First-principles data

compound, space group, method, result
LaScAg, P4/nmm, DFT-r2SCAN, mean Bader charge (La) 1.03 e; mean Bader charge (Sc) 1.36 e; mean Bader charge (Ag) -2.39 e
monoclinic AgMn6(P3O10)(P2O7)2, P2_1/m, r²SCAN+U, mean Bader charge (Ag) 0.77 e; mean Bader charge (Mn) 1.62 e; mean Bader charge (P) 3.88 e; mean Bader charge (O) -1.57 e
tetragonal Ca4PuS5, I4/mmm, DFT-r2SCAN, mean Bader charge (Ca) 1.51 e; mean Bader charge (Pu) 1.52 e; mean Bader charge (S) -1.51 e
orthorhombic RbK2AlAs2, Ibam, r²SCAN+rVV10, mean Bader charge (Rb) 0.71 e; mean Bader charge (K) 0.75 e; mean Bader charge (Al) 1.91 e; mean Bader charge (As) -2.06 e
simple cubic Sn, -, DFT-r2SCAN, mean Bader charge (Sn) 0.00 e
tetragonal TiMn2B2, I4/mmm, DFT-r2SCAN, mean Bader charge (Ti) 1.55 e; mean Bader charge (Mn) 0.29 e; mean Bader charge (B) -1.06 e
monoclinic Li2YbGeO2S2, C2, DFT-r2SCAN, mean Bader charge (Li) 0.89 e; mean Bader charge (Yb) 1.60 e; mean Bader charge (Ge) 1.90 e; mean Bader charge (O) -1.43 e; mean Bader charge (S) -1.21 e
monoclinic Ba3Cd2Sb4, C2/m, r²SCAN+rVV10, mean Bader charge (Ba) 1.30 e; mean Bader charge (Cd) 0.18 e; mean Bader charge (Sb) -1.07 e
filled skutterudite YbFe4P12, -, DFT-r2SCAN, mean Bader charge (Yb) 1.58 e; mean Bader charge (Fe) 0.30 e; mean Bader charge (P) -0.23 e
orthorhombic Pd3B, Imm2, DFT-r2SCAN, mean Bader charge (Pd) -0.11 e; mean Bader charge (B) 0.34 e
monoclinic ScPtGaGe, C2/m, DFT-r2SCAN, mean Bader charge (Sc) 1.59 e; mean Bader charge (Pt) -1.51 e; mean Bader charge (Ga) 0.07 e; mean Bader charge (Ge) -0.14 e
KLiSn2Cl6, P1, r²SCAN+rVV10, mean Bader charge (K) 0.87 e; mean Bader charge (Li) 0.91 e; mean Bader charge (Sn) 1.29 e; mean Bader charge (Cl) -0.73 e
monoclinic Zr3CoGe3, C2/m, DFT-r2SCAN, mean Bader charge (Zr) 1.43 e; mean Bader charge (Co) -0.78 e; mean Bader charge (Ge) -1.17 e
Ag2Cl13, P-1, r²SCAN+rVV10, mean Bader charge (Ag) 0.87 e; mean Bader charge (Cl) -0.13 e
Sc2CrFe5B2, P4212, DFT-r2SCAN, mean Bader charge (Sc) 1.49 e; mean Bader charge (Cr) 0.23 e; mean Bader charge (Fe) -0.25 e; mean Bader charge (B) -0.97 e
rhombohedral Mg2Zn15Al2, R-3m, DFT-r2SCAN, mean Bader charge (Mg) 1.60 e; mean Bader charge (Zn) -0.29 e; mean Bader charge (Al) 0.56 e
BaSr3Mg8, P3m1, DFT-r2SCAN, mean Bader charge (Ba) 0.90 e; mean Bader charge (Sr) 1.18 e; mean Bader charge (Mg) -0.55 e
La2RuSn4, Amm2, DFT-r2SCAN, mean Bader charge (La) 1.43 e; mean Bader charge (Ru) -1.02 e; mean Bader charge (Sn) -0.46 e
monoclinic Y6SnTe2Se3, C2/m, r²SCAN+rVV10, mean Bader charge (Y) 1.67 e; mean Bader charge (Sn) -2.02 e; mean Bader charge (Te) -1.49 e; mean Bader charge (Se) -1.68 e
cubic KMgCl3, Pm-3m, DFT-r2SCAN, mean Bader charge (K) 0.90 e; mean Bader charge (Mg) 1.75 e; mean Bader charge (Cl) -0.88 e
trigonal TaMn3, P3m1, DFT-r2SCAN, mean Bader charge (Ta) 0.62 e; mean Bader charge (Mn) -0.21 e
orthorhombic Ta6CrMn5, Cmmm, DFT-r2SCAN, mean Bader charge (Ta) 0.67 e; mean Bader charge (Cr) -0.30 e; mean Bader charge (Mn) -0.74 e
orthorhombic Co2RhSn3, Cmmm, DFT-r2SCAN, mean Bader charge (Co) -0.12 e; mean Bader charge (Rh) -0.83 e; mean Bader charge (Sn) 0.36 e
orthorhombic KU2Se6, Immm, r²SCAN+rVV10, mean Bader charge (K) 0.82 e; mean Bader charge (U) 1.97 e; mean Bader charge (Se) -0.80 e
orthorhombic Ru5Ga6, Immm, DFT-r2SCAN, mean Bader charge (Ru) -0.61 e; mean Bader charge (Ga) 0.51 e
CaIrO3-type MgGeO3, -, DFT-r2SCAN, mean Bader charge (Mg) 1.77 e; mean Bader charge (Ge) 2.52 e; mean Bader charge (O) -1.43 e
orthorhombic Li2MnSnS4, Pna2_1, DFT-r2SCAN, mean Bader charge (Li) 0.89 e; mean Bader charge (Mn) 1.24 e; mean Bader charge (Sn) 1.62 e; mean Bader charge (S) -1.16 e
AuRhS2, R-3m, DFT-r2SCAN, mean Bader charge (Au) 0.16 e; mean Bader charge (Rh) 0.64 e; mean Bader charge (S) -0.40 e
tetragonal MgNi4P2, P4_2/mnm, DFT-r2SCAN, mean Bader charge (Mg) 1.68 e; mean Bader charge (Ni) -0.04 e; mean Bader charge (P) -0.77 e
tetragonal CrMn2GaC, P4/mmm, DFT-r2SCAN, mean Bader charge (Cr) 0.77 e; mean Bader charge (Mn) 0.70 e; mean Bader charge (Ga) -0.44 e; mean Bader charge (C) -1.74 e
monoclinic K2TcBr2F4, C2/m, DFT-r2SCAN, mean Bader charge (K) 0.89 e; mean Bader charge (Tc) 2.12 e; mean Bader charge (Br) -0.55 e; mean Bader charge (F) -0.70 e
monoclinic GeTe2O6, C2/c, DFT-r2SCAN, mean Bader charge (Ge) 2.50 e; mean Bader charge (Te) 2.45 e; mean Bader charge (O) -1.23 e